Computed values

CsLaTe2 [No. 194]
functional: DD-r2SCANH
calculated energy band gap: 2.77 eV

Au2Al [No. 140], same cell size and shape as Au2In
functional: MS-PBEl
calculated energy band gap: 0.00 eV
measured: unstrained Au2Al (phase not stated): band gap 0 eV (metallic, no gap)

K2AuCoO4 [No. 6]
functional: HSE06 hybrid DFT
calculated energy band gap: 3.97 eV

BaNa2Y [No. 123], same cell size and shape as BaCa2Y
functional: HSE06 hybrid DFT
calculated energy band gap: 0.00 eV

eta-AuSn4 [No. 68]
functional: HSE12+SOC
calculated energy band gap: 0.00 eV

WV3N4 [No. 25], same cell size and shape as WMo3N4
functional: LDA+SOC
calculated energy band gap: 0.00 eV

CdPb2S3 [No. 71], +0.8% biaxial strain parallel to (001)
functional: evGW0@r2SCAN
calculated energy band gap: 1.28 eV

In6AlAsSb6 [Imm2]
functional: r2SCAN meta-GGA
remark: doubtful: the gap is so narrow that the bands may be crossed or inverted
calculated energy band gap: 0.08 eV

HfSn5Se12 [No. 5]
functional: PBE0
remark: doubtful: it relaxed to a cell whose proportions differ from the given one's by over 8%
calculated energy band gap: 2.76 eV

4H-Ag, biaxially strained by +2% in the (0001) plane, cell otherwise fixed
functional: DFT-LDA
calculated energy band gap: 0.00 eV
measured: unstrained Ag (phase not stated): band gap 0 eV (a metal, no gap)

Pb3SrO4 [No. 65]
functional: HSE06 hybrid DFT
calculated energy band gap: 0.52 eV

Rb2AuAgS2 [No. 12]
functional: PBE0
calculated energy band gap: 3.19 eV